crystal, symmetry, method, result
RbCrSe2, R3m, DFT (r2SCAN), electron effective mass for density of states calculations 1.1 m₀; conduction-band effective DOS at 300 K 2.8e+19 per cm³; spacing of the two lowest conduction bands in the spin channel of the CBM 0.77 eV; E_CBM(opposite spin) − E_CBM 0.81 eV; effective mass of a hole (m*h) 2.7 m₀; hole DOS mass mdh 4.5 m₀
C20H28Ag2N4O10S2, P-1, r2SCAN+rVV10, hull distance 299 meV/atom; E_coh 4.51 eV atom⁻¹; mass per unit volume 2.02 g/cm³
F₆GaRbSr, P312, DFT (r2SCAN), cell volume per atom 19 Å³/atom
VC₁₀O₆N₃H₈, C2, r2SCAN+rVV10 shifted to the HSE06 gap, 589 nm refractive index for polarization 64° off the c-axis 1.70; refractive index along the b axis at 589 nm 1.98; refractive index for 589 nm light polarised at an angle of 23° to the a-axis 2.01
zirconium diarsenide, P4/nmm, DFT (r2SCAN), ωp 5.28 eV; RMS Fermi velocity 8.08 ×10⁵ m/s; ρ0λ product 15.8 ×10⁻¹⁶ Ω m²; lowest Drude plasma frequency 2.47 eV; maximum plasma frequency 6.22 eV; product of resistivity and electron mean free path along the most favourable axis 11.9 ×10⁻¹⁶ Ω m²
Cl₈CsMn₂Pu, R3̄, r2SCAN+U+rVV10 shifted to the HSE06 gap, refractive index in the long-wavelength limit 1.68; clamped-ion dielectric permittivity ε(∞) 2.83; 589 nm refractive index 1.70; long-wavelength refractive-index anisotropy 0.015; Δn(589 nm) 0.016; Abbe number Vd 51
AgAl₂Pd₈, Immm, DFT (r2SCAN), Pd-4d N(EF) per eV per Pd atom 0.36; Ag-4d N(EF) per eV per Ag atom 0.11; Al-3p N(EF) per eV per Al atom 0.31
F₄PdSr, I4/mcm, DFT (r2SCAN), "per-atom electron population of the occupied Pd(4d) states 8.4; palladium 4d band centre (filled states only, valence band top at zero) -1.28 eV; per-atom electron population of the occupied F(2p) states 5.7; fluorine 2p band centre (filled states only, valence band top at zero) -4.31 eV"
Li2EuSiO4, I-42m, DFT (r2SCAN), magnitude of the O quadrupole coupling constant 2.20 MHz; highest-frequency O NQR line 0.661 MHz
Br₅CuFeTl, C2/c, r2SCAN+U+rVV10, site-resolved magnetic moment (Cu) 0.44 Bohr magnetons; site-resolved magnetic moment (Fe) 3.61 Bohr magnetons
ScCo3Ga2, P6/mmm, DFT (r2SCAN), net magnetic moment μ 0.0 μ_B/atom
Ca3Al2P4, Pnnm, DFT (r2SCAN), cell volume per atom 22 Å³/atom